Computed values

ωB97M-V//ωB97X-D3(BJ) gives gaseous MeCp (name: methylcyclopentadienyl radical) (remark: spin-contaminated) a H 1s share of the orbital emptied by vertical ionization of 5 %.